Calculated properties

crystal  space group  case  theory  DOS within ~0.4 eV of E$_{F}$ [states/eV per atom]
CaCu$_{12}$  No. 12  neutral copper monovacancy (site 1 of 3), supercell of 26 atoms  vdW-DF  0.300